Calculated properties

Be4O3(SeO4) (space group P1) by Boltzmann equation in r2SCAN -> proportion of κ<sub>L</sub> due to wave-like phonon tunnelling at 300 K (Boltzmann equation, r2SCAN) 7.62 %, mean ratio of phonon line width to phonon frequency at 300 K (DFT-BTE, r2SCAN) 2.32 %, orientationally averaged κ<sub>lat</sub> at 300 K from r2SCAN 6.2 W m-1 K-1
Cu2InBSe4 (space group I-4) by Boltzmann equation in r2SCAN -> proportion of κ<sub>L</sub> due to wave-like phonon tunnelling at 300 K (Boltzmann equation, r2SCAN) 4.15 %, max/min LTC anisotropy at 300 K (DFT-r2SCAN + BTE) 1.03, lattice thermal conductivity along the least conductive direction at 300 K (BTE, r2SCAN) 3.23 W m-1 K-1, mean ratio of phonon line width to phonon frequency at 300 K (DFT-BTE, r2SCAN) 3.09 %, BTE-calculated mean phonon thermal conductivity κ<sub>ph</sub> at 300 K using the r²SCAN functional 3.30 W m-1 K-1
La<sub>2</sub>MoO<sub>6</sub> (space group I4<sub>1</sub>/acd) by Boltzmann equation in r2SCAN -> proportion of κ<sub>L</sub> due to wave-like phonon tunnelling at 300 K (Boltzmann equation, r2SCAN) 17.79 %, max/min LTC anisotropy at 300 K (DFT-r2SCAN + BTE) 1.43, lattice thermal conductivity along the least conductive direction at 300 K (BTE, r2SCAN) 2.41 W m-1 K-1, mean ratio of phonon line width to phonon frequency at 300 K (DFT-BTE, r2SCAN) 3.05 %, BTE-calculated mean phonon thermal conductivity κ<sub>ph</sub> at 300 K using the r²SCAN functional 3.10 W m-1 K-1
Cu<sub>2</sub>BeSiSe<sub>4</sub> (space group I-42m) by Boltzmann equation in r2SCAN -> proportion of κ<sub>L</sub> due to wave-like phonon tunnelling at 300 K (Boltzmann equation, r2SCAN) 1.60 %, max/min LTC anisotropy at 300 K (DFT-r2SCAN + BTE) 1.26, lattice thermal conductivity along the least conductive direction at 300 K (BTE, r2SCAN) 6.84 W m-1 K-1, mean ratio of phonon line width to phonon frequency at 300 K (DFT-BTE, r2SCAN) 1.47 %, BTE-calculated mean phonon thermal conductivity κ<sub>ph</sub> at 300 K using the r²SCAN functional 8.00 W m-1 K-1
α-SnSe (space group Pnma) by Boltzmann equation in r2SCAN+rVV10 -> proportion of κ<sub>L</sub> due to wave-like phonon tunnelling at 300 K (Boltzmann equation, r2SCAN) 4.00 %, lattice thermal conductivity along the least conductive direction at 300 K (BTE, r2SCAN) 0.94 W m-1 K-1, mean ratio of phonon line width to phonon frequency at 300 K (DFT-BTE, r2SCAN) 1.80 %, BTE-calculated mean phonon thermal conductivity κ<sub>ph</sub> at 300 K using the r²SCAN functional 1.75 W m-1 K-1 [expt.: thermal conductivity 0.02 W/(cm K) (orthorhombic distorted rock salt, 300 K)]
TlSbSe<sub>2</sub> (space group P2<sub>1</sub>/m) by Boltzmann equation in r2SCAN+rVV10 -> proportion of κ<sub>L</sub> due to wave-like phonon tunnelling at 300 K (Boltzmann equation, r2SCAN) 32.39 %, max/min LTC anisotropy at 300 K (DFT-r2SCAN + BTE) 3.04, lattice thermal conductivity along the least conductive direction at 300 K (BTE, r2SCAN) 0.34 W m-1 K-1, mean ratio of phonon line width to phonon frequency at 300 K (DFT-BTE, r2SCAN) 7.88 %, average lattice thermal conductivity at 300 K (r2SCAN+rVV10) 0.62 W m-1 K-1
ZnIn<sub>2</sub>SnP<sub>4</sub> (space group I-42m) by Boltzmann equation in r2SCAN -> proportion of κ<sub>L</sub> due to wave-like phonon tunnelling at 300 K (Boltzmann equation, r2SCAN) 0.18 %, max/min LTC anisotropy at 300 K (DFT-r2SCAN + BTE) 1.01, lattice thermal conductivity along the least conductive direction at 300 K (BTE, r2SCAN) 38.14 W m-1 K-1, mean ratio of phonon line width to phonon frequency at 300 K (DFT-BTE, r2SCAN) 0.33 %, orientationally averaged κ<sub>lat</sub> at 300 K from r2SCAN 38.31 W m-1 K-1
Cs<sub>2</sub>Sr<sub>2</sub>SbAsO<sub>6</sub> (space group P3) by Boltzmann equation in r2SCAN -> proportion of κ<sub>L</sub> due to wave-like phonon tunnelling at 300 K (Boltzmann equation, r2SCAN) 12.53 %, max/min LTC anisotropy at 300 K (DFT-r2SCAN + BTE) 2.86, lattice thermal conductivity along the least conductive direction at 300 K (BTE, r2SCAN) 0.59 W m-1 K-1, mean ratio of phonon line width to phonon frequency at 300 K (DFT-BTE, r2SCAN) 3.12 %, orientationally averaged κ<sub>lat</sub> at 300 K from r2SCAN 1.32 W m-1 K-1
SrNd<sub>2</sub>Te<sub>4</sub> (space group P2/m) by Boltzmann equation in r2SCAN+rVV10 -> proportion of κ<sub>L</sub> due to wave-like phonon tunnelling at 300 K (Boltzmann equation, r2SCAN) 3.00 %, r2SCAN+rVV10 anisotropy ratio (max/min) of the lattice thermal conductivity at 300 K 1.9, smallest principal value of the lattice thermal conductivity tensor at 300 K from r²SCAN with van der Waals interactions 1.96 W m-1 K-1, r2SCAN+vdW average phonon linewidth-to-frequency ratio at 300 K 1.1 %, BTE-calculated mean phonon thermal conductivity κ<sub>ph</sub> at 300 K using the r²SCAN functional 2.95 W m-1 K-1
InGa<sub>2</sub>Se<sub>4</sub> (space group Cc) by Boltzmann equation in r2SCAN+rVV10 -> proportion of κ<sub>L</sub> due to wave-like phonon tunnelling at 300 K (Boltzmann equation, r2SCAN) 36.00 %, max/min LTC anisotropy at 300 K (DFT-r2SCAN + BTE) 1.96, lattice thermal conductivity along the least conductive direction at 300 K (BTE, r2SCAN) 0.29 W m-1 K-1, mean ratio of phonon line width to phonon frequency at 300 K (DFT-BTE, r2SCAN) 4.50 %, average lattice thermal conductivity at 300 K (r2SCAN+rVV10) 0.44 W m-1 K-1
LaCuO<sub>2</sub> (space group Pnma) by Boltzmann equation in r2SCAN -> proportion of κ<sub>L</sub> due to wave-like phonon tunnelling at 300 K (Boltzmann equation, r2SCAN) 4.89 %, max/min LTC anisotropy at 300 K (DFT-r2SCAN + BTE) 1.76, lattice thermal conductivity along the least conductive direction at 300 K (BTE, r2SCAN) 3.16 W m-1 K-1, mean ratio of phonon line width to phonon frequency at 300 K (DFT-BTE, r2SCAN) 2.36 %, orientationally averaged κ<sub>lat</sub> at 300 K from r2SCAN 4.4 W m-1 K-1
LiZr2RhIrCuSn2 (space group R3m) by Boltzmann equation in r2SCAN+rVV10 -> proportion of κ<sub>L</sub> due to wave-like phonon tunnelling at 300 K (Boltzmann equation, r2SCAN) 34.68 %, max/min LTC anisotropy at 300 K (DFT-r2SCAN + BTE) 1.25, lattice thermal conductivity along the least conductive direction at 300 K (BTE, r2SCAN) 0.92 W m-1 K-1, mean ratio of phonon line width to phonon frequency at 300 K (DFT-BTE, r2SCAN) 5.02 %, BTE-calculated mean phonon thermal conductivity κ<sub>ph</sub> at 300 K using the r²SCAN functional 1.08 W m-1 K-1